Task: estimate the GFN1-xTB (tight binding) result for monoclinic ZrSi2N4 (No. 11).
Answer: volume per atom 12.8 Å³ per atom